First-principles data

HSE06 + SOC run on HgCu₂SiSe₂S₂ (space group C2, monoclinic), electrons as charge carriers finished: Seebeck coefficient (1e+18 cm⁻³ doping, 900 K) = -427 μV K⁻¹, Seebeck coefficient (1e+19 cm⁻³ doping, 900 K) = -240 μV K⁻¹, Seebeck coefficient (1e+20 cm⁻³ doping, 900 K) = -120 μV K⁻¹
r2SCAN + SOC run on calcium magnesium metasilicate (space group C2/c, monoclinic), electrons as charge carriers finished: Seebeck coefficient (1e+18 cm⁻³ doping, 900 K) = -544 μV K⁻¹, Seebeck coefficient (1e+19 cm⁻³ doping, 900 K) = -347 μV K⁻¹, Seebeck coefficient (1e+20 cm⁻³ doping, 900 K) = -163 μV K⁻¹
r2SCAN + SOC run on SrP (space group P6̄2m, hexagonal), electrons as charge carriers (remark: The undoped crystal's own electrons and holes change the coefficient by 10 μV/K or more up to 10¹⁸ per cm³ at 900 K, and the second set's often at heavier doping and lower temperature too. Those values hang on the gap, and on giving electrons and holes the same relaxation time. r2SCAN usually makes a gap too narrow. HSE06 gives these bands a gap of 1.12 eV) finished: Seebeck coefficient (1e+18 cm⁻³ doping, 900 K) = -383 μV K⁻¹, Seebeck coefficient (1e+19 cm⁻³ doping, 900 K) = -411 μV K⁻¹, Seebeck coefficient (1e+20 cm⁻³ doping, 900 K) = -238 μV K⁻¹, Seebeck coefficient (1e+21 cm⁻³ doping, 900 K) = -128 μV K⁻¹
HSE06 + SOC run on N₂H₇GaF₄ (space group C2/m, monoclinic), p-type conduction finished: Seebeck coefficient (1e+18 cm⁻³ doping, 900 K) = 801 μV K⁻¹, Seebeck coefficient (1e+19 cm⁻³ doping, 900 K) = 603 μV K⁻¹, Seebeck coefficient (1e+20 cm⁻³ doping, 900 K) = 404 μV K⁻¹, Seebeck coefficient (1e+21 cm⁻³ doping, 900 K) = 200 μV K⁻¹
r2SCAN + SOC run on C₆H₈AgIN₂ (space group P1̄, triclinic), p-type conduction finished: Seebeck coefficient (1e+18 cm⁻³ doping, 900 K) = 676 μV K⁻¹, Seebeck coefficient (1e+19 cm⁻³ doping, 900 K) = 477 μV K⁻¹, Seebeck coefficient (1e+20 cm⁻³ doping, 900 K) = 277 μV K⁻¹, Seebeck coefficient (1e+21 cm⁻³ doping, 900 K) = 68 μV K⁻¹
r2SCAN + SOC run on Zn₂MgF₆ (space group P4₂/mnm, tetragonal), p-type conduction finished: Seebeck coefficient (1e+18 cm⁻³ doping, 900 K) = 870 μV K⁻¹, Seebeck coefficient (1e+19 cm⁻³ doping, 900 K) = 672 μV K⁻¹, Seebeck coefficient (1e+20 cm⁻³ doping, 900 K) = 474 μV K⁻¹, Seebeck coefficient (1e+21 cm⁻³ doping, 900 K) = 275 μV K⁻¹
r2SCAN + SOC run on Li₅NCl₂ (space group R3̄m, rhombohedral), p-type conduction finished: Seebeck coefficient (1e+18 cm⁻³ doping, 900 K) = 730 μV K⁻¹, Seebeck coefficient (1e+19 cm⁻³ doping, 900 K) = 532 μV K⁻¹, Seebeck coefficient (1e+20 cm⁻³ doping, 900 K) = 334 μV K⁻¹, Seebeck coefficient (1e+21 cm⁻³ doping, 900 K) = 139 μV K⁻¹
HSE06 + SOC run on PtSeS (space group P3m1, trigonal), p-type conduction finished: Seebeck coefficient (1e+18 cm⁻³ doping, 900 K) = -99 μV K⁻¹, Seebeck coefficient (1e+19 cm⁻³ doping, 900 K) = 258 μV K⁻¹, Seebeck coefficient (1e+20 cm⁻³ doping, 900 K) = 248 μV K⁻¹, Seebeck coefficient (1e+21 cm⁻³ doping, 900 K) = 100 μV K⁻¹